1. TaTi2O6 (P42/mnm), Cl substituting for O (site 1 of 2), 1 in 24: HSE06 hybrid DFT (remark: doubtful: it includes the strain energy of another functional's geometry) substitution energy 3.75 eV
2. zincite (ZnO), Te_O center, 1 in 24: DFT-LDA (remark: doubtful: it includes the strain energy of another functional's geometry) substitution energy 4.87 eV
3. Zn4SSe3 (I-42m), Br substituting for Se (site 2 of 2), 1 in 12: r2SCAN+D4 (remark: doubtful: it includes the strain energy of another functional's geometry) substitution energy 1.77 eV
4. theta-MnN, vanadium at the Mn position, 1 in 16: DFT (PBEsol) substitution energy -1.43 eV
5. MgCu₂In (P6₃/mmc, hexagonal), Ag_Cu center, 1 in 12: HSE06 hybrid DFT substitution energy 0.06 eV
6. Mn5Si3-type Zr₅Si₃ (P6₃/mcm, hexagonal), Ga_Si center, 1 in 12: HSE06 hybrid DFT substitution energy 0.75 eV
7. HfTi4NbN6 (P4mm), Zr substituting for Hf, 1 in 4: DFT (PBEsol) substitution energy 0.07 eV
8. Hf₂ZrC₂N (P3m1, trigonal), Mo_Hf center (next to 3 C and 3 N), 1 in 8: MACE-MPA-0 (machine-learned potential) substitution energy 2.63 eV